With r2SCAN + one-dimensional multiphonon theory with HSE06 coupling, we obtain for osmium substituting for gallium in GaAs (spin state with total moment 0 μB for defect charge +1 and 1 μB for defect charge 0) (remark: other routes probably dominate; such values missed their lab check badly, and real capture can be far faster) a direct nonradiative multiphonon hole capture cross section at T = 300 K, initial charge state 0 of 5.3e-20 cm².